{"compound": "Si0.66Al0.17B0.17O0.66N0.78 glass", "method": "r²SCAN+rVV10", "remark": "a learned potential made the glass", "harmonic heat capacity (100 K) [J/(g K)]": 0.209, "harmonic heat capacity (150 K) [J/(g K)]": 0.366, "harmonic heat capacity (200 K) [J/(g K)]": 0.508, "harmonic heat capacity (250 K) [J/(g K)]": 0.631, "harmonic heat capacity (300 K) [J/(g K)]": 0.736, "harmonic heat capacity (400 K) [J/(g K)]": 0.895}
{"compound": "amorphous hafnium yttrium aluminum zirconium oxynitride (Hf₀.₄Y₀.₂₃Al₀.₂₁Zr₀.₁₆O₁.₅₉₉N₀.₁₂)", "method": "r²SCAN+rVV10", "remark": "a learned potential made the glass", "harmonic heat capacity (500 K) [J/(g K)]": 0.433, "harmonic heat capacity (600 K) [J/(g K)]": 0.448}
{"compound": "amorphous Al₀.₆₄Na₀.₂₆Si₀.₁O₁.₂₉", "method": "r²SCAN+rVV10", "remark": "a learned potential made the glass", "harmonic heat capacity (500 K) [J/(g K)]": 1.03, "harmonic heat capacity (600 K) [J/(g K)]": 1.08}
{"compound": "amorphous silicon aluminum hafnium oxynitride (Si₀.₅Al₀.₃₂Hf₀.₁₈O₀.₇₃₆N₀.₇₃₆)", "method": "r²SCAN+rVV10", "remark": "a learned potential made the glass", "harmonic heat capacity (100 K) [J/(g K)]": 0.158, "harmonic heat capacity (150 K) [J/(g K)]": 0.263, "harmonic heat capacity (200 K) [J/(g K)]": 0.356, "harmonic heat capacity (250 K) [J/(g K)]": 0.435, "harmonic heat capacity (300 K) [J/(g K)]": 0.499, "harmonic heat capacity (400 K) [J/(g K)]": 0.592}
{"compound": "amorphous Zr57Ta43 oxide", "method": "r²SCAN+rVV10", "remark": "a learned potential made the glass", "harmonic heat capacity (500 K) [J/(g K)]": 0.430, "harmonic heat capacity (600 K) [J/(g K)]": 0.445}
{"compound": "amorphous Si-N-C (32 at.% N and 24 at.% C, balance Si, ρ = 2.489 g/cm³)", "method": "r²SCAN+rVV10", "remark": "a learned potential made the glass", "harmonic heat capacity (100 K) [J/(g K)]": 0.182, "harmonic heat capacity (150 K) [J/(g K)]": 0.351, "harmonic heat capacity (200 K) [J/(g K)]": 0.508, "harmonic heat capacity (250 K) [J/(g K)]": 0.641, "harmonic heat capacity (300 K) [J/(g K)]": 0.749, "harmonic heat capacity (400 K) [J/(g K)]": 0.906}
{"compound": "amorphous Hf₀.₅₅Ti₀.₄₅Ox", "method": "r²SCAN+rVV10", "remark": "a learned potential made the glass", "harmonic heat capacity (500 K) [J/(g K)]": 0.436, "harmonic heat capacity (600 K) [J/(g K)]": 0.452}
{"compound": "amorphous S₀.₈₂Ge₀.₁₈", "method": "r²SCAN+rVV10", "remark": "a learned potential made the glass", "harmonic heat capacity (500 K) [J/(g K)]": 0.602, "harmonic heat capacity (600 K) [J/(g K)]": 0.611}
{"compound": "amorphous Pb50Ta50 oxide", "method": "r²SCAN+rVV10", "remark": "a learned potential made the glass", "harmonic heat capacity (100 K) [J/(g K)]": 0.132, "harmonic heat capacity (150 K) [J/(g K)]": 0.174, "harmonic heat capacity (200 K) [J/(g K)]": 0.205, "harmonic heat capacity (250 K) [J/(g K)]": 0.228, "harmonic heat capacity (300 K) [J/(g K)]": 0.245, "harmonic heat capacity (400 K) [J/(g K)]": 0.267}
{"compound": "amorphous Al₀.₅₄Ti₀.₄₆O₁.₇₃", "method": "r²SCAN+rVV10", "remark": "a learned potential made the glass", "harmonic heat capacity (100 K) [J/(g K)]": 0.226, "harmonic heat capacity (150 K) [J/(g K)]": 0.389, "harmonic heat capacity (200 K) [J/(g K)]": 0.527, "harmonic heat capacity (250 K) [J/(g K)]": 0.637, "harmonic heat capacity (300 K) [J/(g K)]": 0.722, "harmonic heat capacity (400 K) [J/(g K)]": 0.836}
{"compound": "amorphous Zr44Ge37Hf19 oxide", "method": "r²SCAN+rVV10", "remark": "a learned potential made the glass", "harmonic heat capacity (100 K) [J/(g K)]": 0.169, "harmonic heat capacity (150 K) [J/(g K)]": 0.256, "harmonic heat capacity (200 K) [J/(g K)]": 0.325, "harmonic heat capacity (250 K) [J/(g K)]": 0.376, "harmonic heat capacity (300 K) [J/(g K)]": 0.415, "harmonic heat capacity (400 K) [J/(g K)]": 0.466}
{"compound": "amorphous Fe₀.₅₇Co₀.₂₁Ta₀.₁₂Mo₀.₁", "method": "r2SCAN", "remark": "a learned potential made the glass", "harmonic heat capacity (100 K) [J/(g K)]": 0.191, "harmonic heat capacity (150 K) [J/(g K)]": 0.251, "harmonic heat capacity (200 K) [J/(g K)]": 0.280, "harmonic heat capacity (250 K) [J/(g K)]": 0.296, "harmonic heat capacity (300 K) [J/(g K)]": 0.306, "harmonic heat capacity (400 K) [J/(g K)]": 0.315}
{"compound": "amorphous ZrTiOx (Zr:Ti = 89:11)", "method": "r²SCAN+rVV10", "remark": "a learned potential made the glass", "harmonic heat capacity (500 K) [J/(g K)]": 0.564, "harmonic heat capacity (600 K) [J/(g K)]": 0.583}
{"compound": "amorphous Se₀.₄₄Ge₀.₂₅Sb₀.₁₇Te₀.₁₄", "method": "r²SCAN+rVV10", "remark": "a learned potential made the glass", "harmonic heat capacity (100 K) [J/(g K)]": 0.201, "harmonic heat capacity (150 K) [J/(g K)]": 0.234, "harmonic heat capacity (200 K) [J/(g K)]": 0.249, "harmonic heat capacity (250 K) [J/(g K)]": 0.257, "harmonic heat capacity (300 K) [J/(g K)]": 0.261, "harmonic heat capacity (400 K) [J/(g K)]": 0.266}
{"compound": "amorphous silicon boron oxynitride (Si₀.₈B₀.₂O₁.₁₇₈N₀.₄₈₁)", "method": "r²SCAN+rVV10", "remark": "a learned potential made the glass", "harmonic heat capacity (100 K) [J/(g K)]": 0.238, "harmonic heat capacity (150 K) [J/(g K)]": 0.390, "harmonic heat capacity (200 K) [J/(g K)]": 0.525, "harmonic heat capacity (250 K) [J/(g K)]": 0.642, "harmonic heat capacity (300 K) [J/(g K)]": 0.742, "harmonic heat capacity (400 K) [J/(g K)]": 0.897}
{"compound": "amorphous Se₀.₄Ge₀.₂₉Te₀.₁₇Ga₀.₁₄", "method": "r²SCAN+rVV10", "remark": "a learned potential made the glass", "harmonic heat capacity (500 K) [J/(g K)]": 0.292, "harmonic heat capacity (600 K) [J/(g K)]": 0.293}
{"compound": "amorphous Ni₀.₇₈Hf₀.₂₂", "method": "r2SCAN", "remark": "a learned potential made the glass; some cells are partly ordered", "harmonic heat capacity (500 K) [J/(g K)]": 0.286, "harmonic heat capacity (600 K) [J/(g K)]": 0.288}
{"compound": "amorphous Al50Hf33Y17 oxide", "method": "r²SCAN+rVV10", "remark": "a learned potential made the glass", "harmonic heat capacity (500 K) [J/(g K)]": 0.505, "harmonic heat capacity (600 K) [J/(g K)]": 0.526}
{"compound": "amorphous In₀.₅₁Ge₀.₂₂Si₀.₁₄Zn₀.₁₃O₁.₆₁", "method": "r²SCAN+rVV10", "remark": "a learned potential made the glass", "harmonic heat capacity (500 K) [J/(g K)]": 0.507, "harmonic heat capacity (600 K) [J/(g K)]": 0.526}
{"compound": "amorphous B68H27N5 at 1.881 g/cm³", "method": "r²SCAN+rVV10", "remark": "a learned potential made the glass; the alloy has partly unmixed", "harmonic heat capacity (100 K) [J/(g K)]": 0.189, "harmonic heat capacity (150 K) [J/(g K)]": 0.418, "harmonic heat capacity (200 K) [J/(g K)]": 0.690, "harmonic heat capacity (250 K) [J/(g K)]": 0.966, "harmonic heat capacity (300 K) [J/(g K)]": 1.22, "harmonic heat capacity (400 K) [J/(g K)]": 1.63}
{"compound": "amorphous Ge₀.₂₇Se₀.₂₆Te₀.₂₆S₀.₂₁", "method": "r²SCAN+rVV10", "remark": "a learned potential made the glass", "harmonic heat capacity (500 K) [J/(g K)]": 0.304, "harmonic heat capacity (600 K) [J/(g K)]": 0.306}
{"compound": "amorphous Se-Ge (33.3 at.% Ge, balance Se)", "method": "r²SCAN+rVV10", "remark": "a learned potential made the glass", "harmonic heat capacity (500 K) [J/(g K)]": 0.317, "harmonic heat capacity (600 K) [J/(g K)]": 0.319}
{"compound": "amorphous W-B-Si (40 at.% B and 10 at.% Si, balance W)", "method": "r2SCAN", "remark": "a learned potential made the glass", "harmonic heat capacity (500 K) [J/(g K)]": 0.228, "harmonic heat capacity (600 K) [J/(g K)]": 0.234}
{"compound": "amorphous Ta38Al31Hf31 oxide", "method": "r²SCAN+rVV10", "remark": "a learned potential made the glass", "harmonic heat capacity (500 K) [J/(g K)]": 0.398, "harmonic heat capacity (600 K) [J/(g K)]": 0.414}
{"compound": "amorphous Ti63La37 oxide", "method": "r²SCAN+rVV10", "remark": "a learned potential made the glass", "harmonic heat capacity (500 K) [J/(g K)]": 0.567, "harmonic heat capacity (600 K) [J/(g K)]": 0.586}
{"compound": "amorphous C₉H (ρ = 2.588 g/cm³)", "method": "r²SCAN+rVV10", "remark": "a learned potential made the glass", "harmonic heat capacity (100 K) [J/(g K)]": 0.0975, "harmonic heat capacity (150 K) [J/(g K)]": 0.232, "harmonic heat capacity (200 K) [J/(g K)]": 0.395, "harmonic heat capacity (250 K) [J/(g K)]": 0.568, "harmonic heat capacity (300 K) [J/(g K)]": 0.740, "harmonic heat capacity (400 K) [J/(g K)]": 1.05}
{"compound": "amorphous Zr₀.₇Si₀.₃Ox", "method": "r²SCAN+rVV10", "remark": "a learned potential made the glass", "harmonic heat capacity (500 K) [J/(g K)]": 0.617, "harmonic heat capacity (600 K) [J/(g K)]": 0.643}
{"compound": "non-crystalline Fe75.8B22Nb2Ag0.2", "method": "r2SCAN", "remark": "a learned potential made the glass", "harmonic heat capacity (100 K) [J/(g K)]": 0.225, "harmonic heat capacity (150 K) [J/(g K)]": 0.327, "harmonic heat capacity (200 K) [J/(g K)]": 0.389, "harmonic heat capacity (250 K) [J/(g K)]": 0.429, "harmonic heat capacity (300 K) [J/(g K)]": 0.455, "harmonic heat capacity (400 K) [J/(g K)]": 0.486}
{"compound": "amorphous Se₀.₄₃As₀.₂₉Ge₀.₂₈", "method": "r²SCAN+rVV10", "remark": "a learned potential made the glass", "harmonic heat capacity (100 K) [J/(g K)]": 0.219, "harmonic heat capacity (150 K) [J/(g K)]": 0.267, "harmonic heat capacity (200 K) [J/(g K)]": 0.290, "harmonic heat capacity (250 K) [J/(g K)]": 0.303, "harmonic heat capacity (300 K) [J/(g K)]": 0.310, "harmonic heat capacity (400 K) [J/(g K)]": 0.318}
{"compound": "amorphous Si₀.₇Ge₀.₂Sr₀.₁O₁.₉", "method": "r²SCAN+rVV10", "remark": "a learned potential made the glass", "harmonic heat capacity (100 K) [J/(g K)]": 0.243, "harmonic heat capacity (150 K) [J/(g K)]": 0.366, "harmonic heat capacity (200 K) [J/(g K)]": 0.467, "harmonic heat capacity (250 K) [J/(g K)]": 0.550, "harmonic heat capacity (300 K) [J/(g K)]": 0.620, "harmonic heat capacity (400 K) [J/(g K)]": 0.724}
{"compound": "amorphous Al₀.₃₈Zr₀.₂₄Ta₀.₂₁Nb₀.₁₇O₂", "method": "r²SCAN+rVV10", "remark": "a learned potential made the glass", "harmonic heat capacity (500 K) [J/(g K)]": 0.550, "harmonic heat capacity (600 K) [J/(g K)]": 0.573}
{"compound": "amorphous hafnium scandium silicon oxynitride (Hf₀.₅₆Sc₀.₃₃Si₀.₁₁O₀.₇₃₄N₀.₇₃₄)", "method": "r²SCAN+rVV10", "remark": "a learned potential made the glass", "harmonic heat capacity (100 K) [J/(g K)]": 0.129, "harmonic heat capacity (150 K) [J/(g K)]": 0.196, "harmonic heat capacity (200 K) [J/(g K)]": 0.251, "harmonic heat capacity (250 K) [J/(g K)]": 0.292, "harmonic heat capacity (300 K) [J/(g K)]": 0.323, "harmonic heat capacity (400 K) [J/(g K)]": 0.363}